Computed values

orthorhombic BaH2 (barium hydride) (space group Pnma), -1.2% [100] uniaxial strain / DFT (PBEsol) / E(ε) − E(0): 0.306 meV per atom / σ_uniaxial (tensile > 0): -0.350 GPa